Simulation summary

Task: estimate the r2SCAN result for Ni3Fe4 (P-1, triclinic).
Answer: per-atom electron population of the occupied Fe(3d) states 6.7, normalized first moment of the occupied Fe 3d projected density of states about EF -2.92 eV, per-atom electron population of the occupied Ni(3d) states 8.8 and normalized first moment of the occupied Ni 3d projected density of states about EF -2.34 eV

Q: What does r2SCAN give for CaCu6Sb2 (P4/mmm)?
A: The per-atom electron population of the occupied Cu(3d) states is 9.8, the normalized first moment of the occupied Cu 3d projected density of states about EF is -3.04 eV, the per-atom electron population of the occupied Sb(5s) states is 1.8, the normalized first moment of the occupied Sb 5s projected density of states about EF is -9.72 eV, the per-atom electron population of the occupied Sb(5p) states is 4.2 and the normalized first moment of the occupied Sb 5p projected density of states about EF is -3.31 eV.

Task: estimate the r²SCAN+rVV10 result for C11H15ClN2O2 (P21/m).
Answer: per-atom electron population of the occupied N(2p) states 2.8, normalized first moment of the occupied N 2p projected density of states about the VBM -6.66 eV, per-atom electron population of the occupied Cl(3p) states 5.1 and normalized first moment of the occupied Cl 3p projected density of states about the VBM -3.61 eV

Q: What does r²SCAN+U give for PbCuP2O7 (P21/c)?
A: The per-atom electron population of the occupied P(3p) states is 1.1, the normalized first moment of the occupied P 3p projected density of states about the VBM is -5.53 eV, the per-atom electron population of the occupied O(2p) states is 5.0 and the normalized first moment of the occupied O 2p projected density of states about the VBM is -3.17 eV.

Task: estimate the r2SCAN result for PdIrRe6 (P-6m2, hexagonal).
Answer: per-atom electron population of the occupied Re(5d) states 5.9, normalized first moment of the occupied Re 5d projected density of states about EF -3.17 eV, per-atom electron population of the occupied Ir(5d) states 7.8, normalized first moment of the occupied Ir 5d projected density of states about EF -3.47 eV, per-atom electron population of the occupied Pd(4d) states 9.0 and normalized first moment of the occupied Pd 4d projected density of states about EF -4.17 eV

Task: estimate the r²SCAN+rVV10 result for Tl2TeI8 (C2/m, monoclinic).
Answer: per-atom electron population of the occupied I(5p) states 5.1 and normalized first moment of the occupied I 5p projected density of states about the VBM -1.64 eV

Q: What does r²SCAN+U give for ZrNpCaO6 (P-31c, trigonal)?
A: The per-atom electron population of the occupied Np(6d) states is 1.6, the normalized first moment of the occupied Np 6d projected density of states about the VBM is -3.34 eV, the per-atom electron population of the occupied Np(5f) states is 3.5, the normalized first moment of the occupied Np 5f projected density of states about the VBM is -1.43 eV, the per-atom electron population of the occupied Zr(4d) states is 1.7 and the normalized first moment of the occupied Zr 4d projected density of states about the VBM is -2.94 eV.

Task: estimate the r²SCAN+rVV10 result for C8H14N2O7S2 (P2/c, monoclinic).
Answer: per-atom electron population of the occupied C(2p) states 2.5, normalized first moment of the occupied C 2p projected density of states about the VBM -5.70 eV, per-atom electron population of the occupied H(1s) states 0.5, normalized first moment of the occupied H 1s projected density of states about the VBM -5.85 eV, per-atom electron population of the occupied O(2p) states 4.5 and normalized first moment of the occupied O 2p projected density of states about the VBM -4.55 eV

Q: What does r2SCAN give for FeRh2Pt5 (Fmmm)?
A: The per-atom electron population of the occupied Fe(3d) states is 6.4, the normalized first moment of the occupied Fe 3d projected density of states about EF is -3.77 eV, the per-atom electron population of the occupied Rh(4d) states is 8.2, the normalized first moment of the occupied Rh 4d projected density of states about EF is -2.67 eV, the per-atom electron population of the occupied Pt(5d) states is 8.9 and the normalized first moment of the occupied Pt 5d projected density of states about EF is -3.62 eV.

Task: estimate the r2SCAN result for SnCe2H2 (I4/mmm, tetragonal).
Answer: per-atom electron population of the occupied Sn(5p) states 2.8, normalized first moment of the occupied Sn 5p projected density of states about EF -1.57 eV, per-atom electron population of the occupied H(1s) states 1.1 and normalized first moment of the occupied H 1s projected density of states about EF -4.71 eV

Q: What does r2SCAN give for Au3Y4Ge (Pmm2, orthorhombic)?
A: The per-atom electron population of the occupied Y(4d) states is 2.0, the normalized first moment of the occupied Y 4d projected density of states about EF is -2.33 eV, the per-atom electron population of the occupied Au(5d) states is 9.5, the normalized first moment of the occupied Au 5d projected density of states about EF is -5.18 eV, the per-atom electron population of the occupied Ge(4s) states is 1.4 and the normalized first moment of the occupied Ge 4s projected density of states about EF is -8.46 eV.

Q: What does r2SCAN give for Ga5FeLa3 (P-62m, hexagonal)?
A: The per-atom electron population of the occupied La(5d) states is 2.2, the normalized first moment of the occupied La 5d projected density of states about EF is -2.09 eV, the per-atom electron population of the occupied La(4f) states is 0.2, the normalized first moment of the occupied La 4f projected density of states about EF is -1.35 eV, the per-atom electron population of the occupied Fe(3d) states is 6.6 and the normalized first moment of the occupied Fe 3d projected density of states about EF is -2.61 eV.

Q: What does r2SCAN give for V3S5 (P-1, triclinic)?
A: The per-atom electron population of the occupied V(3d) states is 3.7, the normalized first moment of the occupied V 3d projected density of states about EF is -2.50 eV, the per-atom electron population of the occupied S(3p) states is 4.6 and the normalized first moment of the occupied S 3p projected density of states about EF is -3.58 eV.

Q: What does r2SCAN give for CoPtB (Fdd2)?
A: The per-atom electron population of the occupied Co(3d) states is 7.8, the normalized first moment of the occupied Co 3d projected density of states about EF is -2.05 eV, the per-atom electron population of the occupied Pt(5d) states is 8.8, the normalized first moment of the occupied Pt 5d projected density of states about EF is -4.02 eV, the per-atom electron population of the occupied B(2p) states is 2.6 and the normalized first moment of the occupied B 2p projected density of states about EF is -4.72 eV.

Q: What does r2SCAN give for MgNi5Al4 (P4/mmm)?
A: The per-atom electron population of the occupied Ni(3d) states is 9.0, the normalized first moment of the occupied Ni 3d projected density of states about EF is -2.26 eV, the per-atom electron population of the occupied Al(3p) states is 2.5 and the normalized first moment of the occupied Al 3p projected density of states about EF is -4.46 eV.

Task: estimate the r2SCAN result for tripotassium vanadate (K3VO4) (I-42m, tetragonal).
Answer: per-atom electron population of the occupied K(3p) states 6.0, normalized first moment of the occupied K 3p projected density of states about the VBM -11.91 eV, per-atom electron population of the occupied V(3d) states 3.0, normalized first moment of the occupied V 3d projected density of states about the VBM -2.44 eV, per-atom electron population of the occupied O(2p) states 5.0 and normalized first moment of the occupied O 2p projected density of states about the VBM -1.36 eV